| Compound | Space group | Method | Mean atomic volume [Å³ per atom] |
|---|---|---|---|
| Be6Te5S | Cm, no. 8 | PBEsol | 21 |